Cu<sub>2</sub>ZrSe<sub>3</sub> (copper zirconium selenide) in C2/m, #12 by r2SCAN+D3(BJ) -> calculated band-gap energy 0.50 eV
Cu2ZnSnSe4 in I-42m, -2.4% uniaxial strain along [110], other dimensions held by HSE06 -> calculated band-gap energy 0.70 eV; vs expt.: unstrained Cu2ZnSnSe4 (kesterite): band gap = 1.0 eV (direct)